crystal	symmetry	functional	remark	bulk modulus K [GPa]
Cd₂GeSe₄	I-42m	MACE-MPA-0 (machine-learned potential)	-	25
Cu₅Si	Amm2	PET-MAD-S 1.6 (machine-learned potential)	-	143
Ba₂BiNbO₆	C2/m	r²SCAN	-	134
Ba₂AuP	R3m	PET-OMat-S (machine-learned potential)	-	25
Tl₂YBiS₄	P2/m	GGA-PBEsol	-	50
La₃Ag₂NiSn₃	P-62m	MACE-MPA-0 (machine-learned potential)	-	62
LaCr₂AlO₆	R3	HSE	not the ground state	199
Pt₅Ni₄Ag	P4/mmm	EAM (force field)	-	198
Sc₂Au₂Zn₃	C2/m	PET-OMAD-S (machine-learned potential)	-	104
SrLaFeSnO₆	Pc	HSE	not the ground state	169
V₃Ir₃Ge₂Si	P-62m	PET-OMat-S (machine-learned potential)	-	182
SrAg6Sn2	P4/mmm	SevenNet-l3i5 (machine-learned potential)	doubtful: it relaxed to a cell whose proportions differ from the given one's by over 8%	54
Na5CuO2Te	P4/mmm	GGA-PBEsol	-	35
Cd3HgS2Se2	R3m	GGA-PBEsol	-	56
NaNi2AlSe4	I-42m	GGA-PBEsol	-	55
WCr2PtP	P4/mmm	MACE-MPA-0 (machine-learned potential)	-	156